Computed values

[optB88-vdW] Te1 Zr2 (space group Cmcm), +3% biaxial strain in the (010) plane: near-Fermi-level density of states (DOS, window half-width ≈ 0.2 eV) = 0.779 states/eV per atom
[LDA] B2 Ni2 Y1 (space group Fddd): near-Fermi-level density of states (DOS, window half-width ≈ 0.2 eV) = 0.556 states/eV per atom
[AM05] In1 Ni3 Sc4 (space group R-3m): near-Fermi-level density of states (DOS, window half-width ≈ 0.2 eV) = 0.658 states/eV per atom
[WC] Ag6 Ca1 Ga2 (space group P4/mmm) (remark: doubtful: the k-mesh, or the interpolation on it, may be too coarse): near-Fermi-level density of states (DOS, window half-width ≈ 0.2 eV) = 0.285 states/eV per atom
[r2SCAN] Ag5 Al2 Ca2 (space group P4/mmm) (remark: doubtful): near-Fermi-level density of states (DOS, window half-width ≈ 0.2 eV) = 0.454 states/eV per atom
[WC] rock-salt NbC, +2.25% shear strain between [110] and [001] (remark: doubtful: the differences between the cells may be largely numerical noise or rounding): near-Fermi-level density of states (DOS, window half-width ≈ 0.2 eV) = 0.361 states/eV per atom, Fermi-surface average of vF = 8.074 10⁵ m/s
[r2SCAN+rVV10] Ir1 Y3 Zn2 (space group P4/mmm): near-Fermi-level density of states (DOS, window half-width ≈ 0.2 eV) = 0.619 states/eV per atom
[MS1] Ce1 O1 Ru1 Sb1 (space group P4/nmm), on the lattice of CeRuAsO: near-Fermi-level density of states (DOS, window half-width ≈ 0.2 eV) = 0.786 states/eV per atom, spin polarization near EF = 55.72 %, maximum site-projected spin moment = 0.603 μB
[TASK] CrAl (space group I41/amd): near-Fermi-level density of states (DOS, window half-width ≈ 0.2 eV) = 0.509 states/eV per atom, spin polarization near EF = -25.32 %, maximum site-projected spin moment = 3.264 μB
[PBEsol] Ca1 Mn1 P2 V1 (space group I-4m2): near-Fermi-level density of states (DOS, window half-width ≈ 0.2 eV) = 0.680 states/eV per atom, maximum site-projected spin moment = 2.047 μB, MCA energy (positive for easy-axis anisotropy) = 0.049 meV/atom, MAE density (easy axis if positive) = 0.505 MJ/m³, M_orb for the most magnetic atomic species = 0.023 μB
[r2SCAN] Pb1 Rh1 Sc3 Si1 Y3 (space group P-6), -3.6% biaxial strain in the (0001) plane (remark: doubtful: the average over energy may be far from the value at the Fermi level itself, and can even change the other way): near-Fermi-level density of states (DOS, window half-width ≈ 0.2 eV) = 0.971 states/eV per atom
[AM05] Nb3 Zn2 (space group I4/mmm): near-Fermi-level density of states (DOS, window half-width ≈ 0.2 eV) = 0.833 states/eV per atom
[SG4] Cu1 Sn6 Te2 (space group P-62m): near-Fermi-level density of states (DOS, window half-width ≈ 0.2 eV) = 0.477 states/eV per atom
[BEEF-vdW] Fe3 Mn1 (space group P2/m): near-Fermi-level density of states (DOS, window half-width ≈ 0.2 eV) = 1.018 states/eV per atom, Fermi-surface average of vF = 2.622 10⁵ m/s, spin polarization near EF = 46.88 %, maximum site-projected spin moment = 2.240 μB
[BLYP] Au1 Fe2 Ta3 (space group P4/mmm): near-Fermi-level density of states (DOS, window half-width ≈ 0.2 eV) = 0.931 states/eV per atom
[r2SCAN] Co2Sn3 (space group P63/mmc): near-Fermi-level density of states (DOS, window half-width ≈ 0.2 eV) = 0.691 states/eV per atom
[HSE06] Bi3 Cd4 Cs1 (space group P4/mmm), +1.2% uniaxial strain along [110]: near-Fermi-level density of states (DOS, window half-width ≈ 0.2 eV) = 0.080 states/eV per atom
[r2SCAN+rVV10] Mo1 S4 Sn1 (space group Cm): near-Fermi-level density of states (DOS, window half-width ≈ 0.2 eV) = 0.293 states/eV per atom
[vdW-DF-cx] C1 La1 Si2 V2 (space group P4/mmm), on the lattice of LaW2Si2C: near-Fermi-level density of states (DOS, window half-width ≈ 0.2 eV) = 0.747 states/eV per atom
[LDA] Cu1 Nb1 (space group Pm-3m): near-Fermi-level density of states (DOS, window half-width ≈ 0.2 eV) = 0.653 states/eV per atom, Fermi-surface average of vF = 4.414 10⁵ m/s
[r2SCAN] Ag3 Co4 (space group I4/mmm), on the lattice of Ir4Ag3: near-Fermi-level density of states (DOS, window half-width ≈ 0.2 eV) = 0.588 states/eV per atom, spin polarization near EF = -56.06 %, maximum site-projected spin moment = 2.012 μB
[BEEF-vdW] Co1 In1 Pt6 (space group P4/mmm) (remark: not the ground state): near-Fermi-level density of states (DOS, window half-width ≈ 0.2 eV) = 1.091 states/eV per atom, spin polarization near EF = -17.92 %, maximum site-projected spin moment = 2.143 μB, MCA energy (positive for easy-axis anisotropy) = 0.285 meV/atom, MAE density (easy axis if positive) = 2.862 MJ/m³, M_orb for the most magnetic atomic species = 0.028 μB
[BEEF-vdW] Co4 Pt2 Ta1 Ti1 (space group Pmm2): near-Fermi-level density of states (DOS, window half-width ≈ 0.2 eV) = 0.626 states/eV per atom, spin polarization near EF = -79.21 %, maximum site-projected spin moment = 1.207 μB
[r2SCAN] Nb6 Si1 W1 (space group Pm-3): near-Fermi-level density of states (DOS, window half-width ≈ 0.2 eV) = 0.668 states/eV per atom, modulus of rigidity (Hill average) = 80.18 GPa, polycrystalline Young's modulus (Hill) = 211.8 GPa, C11 = 329.7 GPa, C12 = 130.1 GPa, C44 = 69.22 GPa
[PBEsol] Li1 O6 Ru1 Sr2 (space group I4/m): near-Fermi-level density of states (DOS, window half-width ≈ 0.2 eV) = 0.528 states/eV per atom, spin polarization near EF = 17.56 %, maximum site-projected spin moment = 0.174 μB
[r2SCAN] CoCu4In (space group F-43m) (remark: doubtful: the average over energy may be far from the value at the Fermi level itself, and can even change the other way): near-Fermi-level density of states (DOS, window half-width ≈ 0.2 eV) = 0.980 states/eV per atom
[r2SCAN+rVV10] W2P3 (space group C2/m): near-Fermi-level density of states (DOS, window half-width ≈ 0.2 eV) = 0.301 states/eV per atom
[LDA] Ag1 Cu3 In5 (space group I-4m2): near-Fermi-level density of states (DOS, window half-width ≈ 0.2 eV) = 0.287 states/eV per atom
[BEEF-vdW] Mo3 Ti1 (space group Immm): near-Fermi-level density of states (DOS, window half-width ≈ 0.2 eV) = 0.709 states/eV per atom
[WC] Ir1 Pt1 W2 (space group Pmmm): near-Fermi-level density of states (DOS, window half-width ≈ 0.2 eV) = 0.562 states/eV per atom, Fermi-surface average of vF = 4.907 10⁵ m/s
[r2SCAN] Sb1 Sc2 Te1 (space group Pmmn): near-Fermi-level density of states (DOS, window half-width ≈ 0.2 eV) = 0.460 states/eV per atom, modulus of rigidity (Hill average) = 42.20 GPa, polycrystalline Young's modulus (Hill) = 104.8 GPa, Poisson's ratio (Hill) = 0.242, longitudinal wave speed cL in a polycrystal = 4.780 km/s, speed of sound (shear waves, polycrystal) = 2.789 km/s
[SCAN+rVV10] Co1 Cu1 Sb3 (space group P63mc): near-Fermi-level density of states (DOS, window half-width ≈ 0.2 eV) = 0.591 states/eV per atom